Simulation summary

We ran r2SCAN + T-matrix and Boltzmann transport on P on Be's site in wurtzite BeO (P63mc) (charge +3, no free-carrier scattering, 1e20 defects/cm³) (remark: this method missed its lab check on dopants that give free carriers; the defect's scattering is probably a little low) and found that its mean phonon-defect scattering rate from the force-constant change alone (3 THz) is 0.60 ns⁻¹, its mean phonon-defect scattering rate from the force-constant change alone (4 THz) is 2.1 ns⁻¹, its mean phonon-defect scattering rate from the force-constant change alone (6 THz) is 15 ns⁻¹, its mean phonon-defect scattering rate from the force-constant change alone (8 THz) is 130 ns⁻¹, its mean phonon-defect scattering rate from the force-constant change alone (12 THz) is 190 ns⁻¹ and its mean phonon-defect scattering rate from the force-constant change alone (16 THz) is 200 ns⁻¹.